DFT results

T-phase (P42/nmc) Hf₀.₅Zr₀.₅O₂ (101) film with 5 layers of metal ions and vacuum on both sides, indexed on a 3.6 × 3.6 × 5.2 Å cell, Hf and Zr in alternate planes, with 3 HCl taken up on each face per 45 Å² cell by one-shot HSE06 on r2SCAN+rVV10 orbitals and geometries (remark: not checked against measurements; it may have no barrier to the lower form; only metastable) → specific surface energy (mean of both faces, relative to the crystal and free HCl at 0 K) -0.11 J/m2, energy measured from the monoclinic (P21/c) bulk and a reservoir of free HCl at 0 K 94.7 meV per cation, E_ads per HCl on the clean slab (negative if exothermic) -1.211 eV
free-standing (001) slab of monoclinic (P21/c) ZrO₂ with 4 cation layers, bare by LDA on r2SCAN+rVV10 geometries (remark: not checked against measurements) → specific surface energy (mean of both faces) 1.81 J/m2, relative energy with the bulk monoclinic (P21/c) phase set to zero 759.8 meV per cation, size of the vacuum-level shift from one face to the other 0.00 eV
T-phase (P42/nmc) HfO₂ (101) film with 5 layers of metal ions and vacuum on both sides, indexed on a 3.6 × 3.6 × 5.2 Å cell, with 2 × (O replaced by 2 F) on each face per 45 Å² cell by one-shot HSE06 on r2SCAN+rVV10 orbitals and geometries (remark: not checked against measurements; it may have no barrier to the lower form; only metastable) → specific surface energy (mean of both faces, relative to the crystal and free HF and H2O at 0 K) -0.31 J/m2, energy above the monoclinic bulk (space group P21/c), with HF and H₂O referenced to the free molecules at 0 K 69.8 meV per cation, reaction energy relative to the bare film per O replaced by 2 F, consuming HF and releasing H₂O (negative if favorable) -2.106 eV, ionization energy shift with respect to the bare film (referenced to the bulk band edge, average of both faces) 1.54 eV